DFT results

K2InAlSe4 (I-4)
functional: r²SCAN+rVV10
hole effective mass in the ab plane: 1.3 m0
m$_{h}$* (∥ c): 0.48 m0

orthoferrite EuFeO3 (Pnma)
functional: r²SCAN+U
hole effective mass along a: 1.8 m0
hole effective mass along b: 1.9 m0
m$_{h}$* (∥ c): 2.4 m0

Cs3CuHf2Te10 (P-1)
functional: r²SCAN+rVV10
hole mass m$_{h}$ at 5 degrees from [10$\bar{1}$]: 2.1 m0
m$_{h}$* (6° from b): 3.7 m0
hole mass m$_{h}$ at 12 degrees from [101]: 6.9 m0

PmOCl (P4/nmm)
functional: r2SCAN
hole effective mass in the ab plane: 1.6 m0
m$_{h}$* (∥ c): 6.5 m0

Sr$_{2}$Sb$_{2}$O$_{2}$Se$_{3}$ (C2/m, monoclinic)
functional: r2SCAN
hole effective mass at 13 degrees from the direction perpendicular to the bc plane: 0.18 m0
hole effective mass along b: 0.49 m0
hole band mass in a direction inclined at 13° to [001]: 1.6 m0

NaAg2IrCl6 (R-3)
functional: r2SCAN
hole effective mass in the ab plane: 2.6 m0
m$_{h}$* (∥ c): 3.9 m0

AgBiCl$_{4}$ (C2/c, monoclinic)
functional: r²SCAN+rVV10
hole mass 7° off the a-axis: 6.3 m0
hole effective mass along b: 15 m0
hole effective mass at 7° from the c* axis: 16 m0

KSrInCl$_{6}$ (P$\bar{3}$1c, trigonal)
functional: r²SCAN+rVV10
hole effective mass in the ab plane: 21 m0
m$_{h}$* (∥ c): 3.7 m0

Pr$_{5}$Ta$_{2}$O$_{12}$ (C2/m, monoclinic)
functional: r2SCAN
hole effective mass along b: 2.2 m0
hole band mass in a direction inclined at 2° to [001]: 19 m0

Zn$_{3}$InGaO$_{6}$ (R3m, rhombohedral)
functional: r2SCAN
hole effective mass in the ab plane: 1.5 m0

CsCdZnCl$_{5}$ (C2/c, monoclinic)
functional: r²SCAN+rVV10
hole band mass in a direction inclined at 3° to [001]: 1.9 m0
hole effective mass at 3 degrees from the direction perpendicular to the bc plane: 8.2 m0
hole effective mass along b: 18 m0

CoFeAlS$_{4}$ (P4$_{1}$22, tetragonal)
functional: r2SCAN
hole effective mass in the ab plane: 5.9 m0
m$_{h}$* (∥ c): 9.3 m0

BiZn$_{2}$VO$_{6}$ (P$\bar{1}$, triclinic)
functional: r2SCAN
hole effective mass at 35 degrees from the direction perpendicular to the bc plane: 3.0 m0
hole band mass in a direction inclined at 28° to [001]: 4.9 m0
effective mass of holes at 36° to the ac-plane normal: 6.1 m0

Li2AgSbBr6 (R3)
functional: r²SCAN+rVV10
hole effective mass in the ab plane: 1.6 m0
m$_{h}$* (∥ c): 1.5 m0

Ca$_{2}$SnI$_{6}$ (P$\bar{3}$1m, trigonal)
functional: r²SCAN+rVV10
hole effective mass in the ab plane: 1.4 m0
m$_{h}$* (∥ c): 0.76 m0

Cu$_{5}$(NH$_{3}$)$_{4}$(CN)$_{6}$ (P2$_{1}$/c, monoclinic)
functional: r²SCAN+rVV10
hole effective mass at 23 degrees from the direction perpendicular to the bc plane: 1.8 m0
hole effective mass along b: 3.0 m0
hole mass m$_{h}$ at 2 degrees from [10$\bar{1}$]: 26 m0

KOsONCl$_{5}$ (P2$_{1}$/m, monoclinic)
functional: r²SCAN+rVV10
hole effective mass along b: 2.4 m0
hole mass 4° off the a-axis: 9.1 m0

C$_{12}$H$_{22}$N$_{2}$O$_{3}$S (Pc, monoclinic)
functional: r²SCAN+rVV10
hole effective mass at 8 degrees from the direction perpendicular to the bc plane: 8.7 m0

N2H4·H2O (P3121)
functional: r²SCAN+rVV10
hole effective mass in the ab plane: 6.3 m0
m$_{h}$* (∥ c): 28 m0

BaAgAuGeSe$_{4}$ (C2, monoclinic)
functional: r²SCAN+rVV10
hole effective mass at 16 degrees from the direction perpendicular to the bc plane: 0.26 m0
hole effective mass along b: 0.52 m0
hole band mass in a direction inclined at 16° to [001]: 0.68 m0

C$_{18}$H$_{17}$FO$_{2}$S (P$\bar{1}$, triclinic)
functional: r²SCAN+rVV10
hole mass m$_{h}$ at 9 degrees from [011]: 3.8 m0
hole mass m$_{h}$ at 21 degrees from [110]: 18 m0
hole effective mass at 26 degrees from the direction perpendicular to the bc plane: 46 m0

hexagonal WO$_{3}$ (P6$_{3}$/mcm, hexagonal)
functional: r2SCAN
hole effective mass in the ab plane: 2.5 m0
m$_{h}$* (∥ c): 1.4 m0

CsCrGe2Cl8 (P-3)
functional: r²SCAN+U+rVV10
hole effective mass in the ab plane: 4.3 m0
m$_{h}$* (∥ c): 2.3 m0

K2CrP2S7 (C2/m)
functional: r²SCAN+rVV10
hole effective mass along b: 0.88 m0
hole effective mass at 4° from the c* axis: 9.5 m0